DFT results

Within DFT-r2SCAN, an O atom (neighbours Zn at 1.97 Å (which has 4 O), Zn at 1.98 Å (4 O), In at 2.09 Å (5 O), Zn at 2.27 Å (4 O); 2.37 Å from the defect) at an O vacancy (charge 0; the missing O was bonded to 1 In and 3 Zn; nearest metals Zn at 1.7 Å, Zn at 1.9 Å, In at 2.0 Å, Zn at 2.5 Å and Ga at 3.5 Å) in glassy InGaZnO4 (remark: not checked against measurements; a learned potential made the glass; it may ionize in a larger cell; with the core hole its sign may differ) is found to have an initial-state O 1s binding energy relative to the average for oxygen in the defect-free film of -0.01 eV and a defect-induced initial-state shift in the O 1s binding energy of the same atom of 0.67 eV.